- W(CO)6/amorphous SiO2 adsorption system, dried surface with strained, exposed silicon and 1.4 free OH per nm², intact molecule, surface coverage 0.69 nm^-2: RPBE-D3//r2SCAN+rVV10 (remark: the same calculation in r2SCAN+rVV10 missed its lab check; one small patch, and a learned potential made the glass; the surface is metastable, as it has a lower form) adsorption energy (negative if bound) -0.60 eV